Computed values

formula; space group; system; theory; theoretical band gap [eV]
Li3Al2Bi2; C2/m; -0.8% biaxial strain in the (100) plane; PBEsol; 0.0
PtPdNi₂; C2/m; +2% axial strain along [100] at fixed cross-section; PBEsol; 0.0
Mo₂SeTe₃; Pm; (001) plane strained biaxially by -1%; LDA; 0.0
CaMgZn₄As₄; P2/m; (001) plane strained biaxially by -3.6%; HSE06; 0.2
RuSb₄; P-1; -; PBEsol; 0.0
Cs₂Cu₂TiSe₄; P4₂/mcm; pressurized to 1 GPa; r2SCANh; 2.2
Ir₃Pb; Pm-3m; -; PBEsol; 0.0
cubic strontium difluoride; -; -; RPBE; 6.8
Fe₂Pt; R32; in the unit cell of Ru₂Pt; optB86b-vdW; 0.0
Ca₂AsCl; P3m1; (0001) plane strained biaxially by +3%; GW (G0W0 from PBE); 2.7
CdSn₅O₆; Pmm2; (001) plane strained biaxially by -4.5%; LDA; 0.0
NbSnS₄; -; 2D form, ε_yy = +1.5%, other strain components zero, y in-plane and ⊥ shortest lattice vector; PBE; 0.0
FeCoMnNi; Pmmm; in the unit cell of FeCoPtNi; PBEsol; 0.0
SnHg3Hf4O12; Im-3; -; PBEsol; 2.1
silver cobaltite; R-3m; +3% [0001]/[11-20] shear strain; PBEsol; 0.2
CsHgAs₃O₆; R3; (0001) plane strained biaxially by +2%, remaining dimensions unchanged; TPSS; 1.5